tetragonal CoNi (P4/mmm) (+1.5% isotropic strain within the (001) plane) was studied in PBEsol, where its a-axis lattice constant equals 2.480 angstrom, its unit cell dimension c equals 10.23 angstrom, its calculated density equals 9.311 g/cm^3, its mean NN distance equals 2.443 angstrom, its shortest Ni–neighbor distance in the first coordination shell equals 2.444 angstrom and its d_max from Ni to its first coordination shell equals 2.480 angstrom.